Cd3HgS4 (P-43m) by DFT-LDA (remark: doubtful: it includes the strain energy of another functional's geometry) -> energy relative to the composition-weighted average of CdS and HgS in their F-43m forms 2.058 meV per atom